Computed values

HSE06 hybrid DFT gives the Fr3Bi (110) surface (Fm-3m, #225) (t_film = 9.9 Å) a theoretical band gap of 0.00 eV.
DFT-LDA gives the CsLiPbSe2 (100) surface (C2/m, #12) (t_film = 7.6 Å) a theoretical band gap of 1.64 eV.
HSE06 hybrid DFT predicts that TiW2CrN2 (P4mm) has a theoretical band gap of 0.00 eV.
HSEsol predicts that a (10-10)-oriented film of Sr2CaAg6 (~7 Å thick ({11-20} of the parent hexagonal lattice), outermost Ag replaced by Cu) has a theoretical band gap of 0.00 eV.
HSE12s gives BaMg5Pt2 (Immm, #71) a theoretical band gap of 0.00 eV.
HSE06 hybrid DFT gives Ca5Zn4Ge (P4/mmm, #123) a theoretical band gap of 0.00 eV.
HSE06 hybrid DFT predicts that a freestanding sheet of TaMoS3Te (P2/m, #10) (1 ML) has a theoretical band gap of 0.00 eV.
r2SCAN meta-GGA gives the FePt4 (10-11) surface (R-3m, #166) (t_film = 4.7 Å) a theoretical band gap of 0.00 eV.